At the PBEsol+DMFT level, Ga1 Ir1 Mg1 Ti1 (F-43m, #216) (-1% axial strain in the [111] direction) shows a largest lasting moment of a d shell in the paramagnet of 0.000 μB and a largest instantaneous moment of a d shell of 1.628 μB.

According to MVS, C3 Mg2 N6 Zn1 (C2/m, #12) has an electron effective mass of 0.98 electron masses.

At the PBEsol+D3(BJ) level, vacancy-ordered double perovskite Rb₂TeBr₆ (Fm-3m, #225) shows a hole mass (harmonic mean over directions) of 1.088 m_e.

According to PBEsol, MgYCuZn (F-43m) has a density of states within about 0.2 eV of the Fermi level of 0.534 states/eV per atom, a mean Fermi velocity of 5.220 10⁵ m/s, a shear modulus (Hill average) of 35.17 GPa, a Young's modulus (Hill average) of 90.82 GPa, an elastic constant C11 of 107.0 GPa and an elastic constant C12 of 55.20 GPa.

According to GW (G0W0@r2SCAN), F1 La1 Te1 (R-3m, #166) has a theoretical smallest direct gap of 2.427 eV.

At the PBEsol level, Cd3 Mg1 S2 Se2 (R3m, #160) (remark: without LO-TO splitting) shows a highest zone-center phonon of 354 cm⁻¹.

According to PBEsol+SOC, C2 Fe1 Mn1 Y4 Zn2 (I4/mmm, #139) has a density of states within about 0.4 eV of the Fermi level of 0.619 states/eV per atom, a largest spin moment on one atom of 0.882 μB and a largest orbital moment on one atom, in size of 0.032 μB.

According to AM05, Al7 Cu2 (P-31m, #162) has a theoretical band gap of 0.0 eV.